Simulation summary

When the In₇AlSb₈ (110) surface in F4̄3m, #216 is calculated with r2SCAN+rVV10, the electron affinity (semilocal DFT) is 4.15 eV and the ionisation potential from a semi-local functional is 4.73 eV.
We ran r2SCAN+rVV10 on the Sr₂Cu₂CoO₂S₂ (105) surface in I4/mmm, #139 (remark: about 0.5 eV less on a face of like energy) and found that its electron affinity (semilocal DFT) is 2.42 eV and its ionisation potential from a semi-local functional is 3.77 eV.
When the (010) surface of Cd4Te3Se in Pmm2 is calculated with r2SCAN+rVV10, the electron affinity (semilocal DFT) is 4.40 eV and the ionisation potential from a semi-local functional is 5.46 eV.
We ran r2SCAN+rVV10 on the FeSb₃O₇ (001) surface in P2₁, #4 (remark: a learned potential puts a cut that couldn't be used 0.06 J/m² lower) and found that its electron affinity (semilocal DFT) is 3.62 eV and its ionisation potential from a semi-local functional is 4.93 eV.
When the MgBeSe₂ (110) surface in I4̄2d, #122 is calculated with r2SCAN+rVV10, the electron affinity (semilocal DFT) is 3.05 eV and the ionisation potential from a semi-local functional is 6.22 eV.
When the (100) surface of Zn5TeSe4 in I-4m2 is calculated with r2SCAN+rVV10, the electron affinity (semilocal DFT) is 4.07 eV and the ionisation potential from a semi-local functional is 5.64 eV.
When the (0001) surface of tetradymite (Bi₂Te₂S) is calculated with r2SCAN+rVV10, the electron affinity (semilocal DFT) is 4.62 eV and the ionisation potential from a semi-local functional is 5.07 eV.
We ran r2SCAN+rVV10 on the (011) surface of K2PdTe2 in Immm and found that its electron affinity (semilocal DFT) is 2.95 eV and its ionisation potential from a semi-local functional is 3.58 eV.
We ran r2SCAN+rVV10 on the NaScHfO₄ (010) surface in Pmc2₁, #26 and found that its electron affinity (semilocal DFT) is 1.99 eV and its ionisation potential from a semi-local functional is 6.67 eV.
We ran r²SCAN on the inverse spinel magnesium indium oxide (110) surface in Imma, #74 and found that its electron affinity (semilocal DFT) is 4.20 eV and its ionisation potential from a semi-local functional is 6.22 eV.
We ran r2SCAN+rVV10 on the tin sesquioxide (0001) surface in R3̄, #148 and found that its electron affinity (semilocal DFT) is 2.66 eV and its ionisation potential from a semi-local functional is 5.35 eV.
When the Ga₂TeS₂ (110) surface in I4₁md, #109 is calculated with r2SCAN+rVV10, the electron affinity (semilocal DFT) is 3.38 eV and the ionisation potential from a semi-local functional is 5.82 eV.
When the NaGdGeO₄ (010) surface in Pnma, #62 is calculated with r2SCAN+rVV10 (remark: about 0.8 eV less on a face of like energy), the electron affinity (semilocal DFT) is 2.13 eV and the ionisation potential from a semi-local functional is 6.36 eV.
When the Ho₃GaO₆ (110) surface in Cmc2₁, #36 is calculated with r²SCAN (remark: 4f levels left out), the electron affinity (semilocal DFT) is 1.38 eV and the ionisation potential from a semi-local functional is 5.67 eV.
We ran r2SCAN+rVV10 on the DySeF (001) surface in P4/nmm, #129 (remark: 4f levels left out) and found that its electron affinity (semilocal DFT) is 5.17 eV and its ionisation potential from a semi-local functional is 6.38 eV.
When the Ca₂ZnS₃ (010) surface in Cc, #9 is calculated with r2SCAN+rVV10, the electron affinity (semilocal DFT) is 2.82 eV and the ionisation potential from a semi-local functional is 5.70 eV.
We ran r2SCAN+rVV10 on the MgGa₂SiN₄ (110) surface in I4̄2m, #121 (remark: from the mean of two faces 0.9 eV apart) and found that its electron affinity (semilocal DFT) is 2.64 eV and its ionisation potential from a semi-local functional is 6.13 eV.
We ran r2SCAN+rVV10 on the (100) surface of PrTaO4 in P21/c (remark: about 1.0 eV more on a face of like energy; 4f levels left out) and found that its electron affinity (semilocal DFT) is 2.05 eV and its ionisation potential from a semi-local functional is 6.14 eV.
When the AgAl₃P₂Te₂ (001) surface in P4̄m2, #115 is calculated with r2SCAN+rVV10, the electron affinity (semilocal DFT) is 3.33 eV and the ionisation potential from a semi-local functional is 4.13 eV.
We ran r²SCAN on the (10-11) surface of palmierite-type Ba3Nb2O8 in R-3m (remark: about 1.4 eV more on a face of like energy; the crystal distorts in a learned potential) and found that its electron affinity (semilocal DFT) is -0.22 eV and its ionisation potential from a semi-local functional is 5.05 eV.
When the CaSm₂Mo₄O₁₆ (001) surface in C2/c, #15 is calculated with r²SCAN (remark: the crystal distorts in a learned potential; 4f levels left out), the electron affinity (semilocal DFT) is 3.57 eV and the ionisation potential from a semi-local functional is 7.43 eV.
When the SrNiTeO₆ (112̄2) surface in P312, #149 is calculated with r2SCAN+U+rVV10 (remark: a learned potential puts a cut that couldn't be used 0.14 J/m² lower), the electron affinity (semilocal DFT) is 5.15 eV and the ionisation potential from a semi-local functional is 7.10 eV.
We ran r2SCAN+U+rVV10 on the (100) surface of Mg3NiO4 in Pm-3m (remark: from the mean of two faces 0.4 eV apart) and found that its electron affinity (semilocal DFT) is 1.36 eV and its ionisation potential from a semi-local functional is 5.27 eV.
When the La₂CdO₂Se₂ (104) surface in P4₂/nmc, #137 is calculated with r2SCAN+rVV10, the electron affinity (semilocal DFT) is 2.39 eV and the ionisation potential from a semi-local functional is 4.98 eV.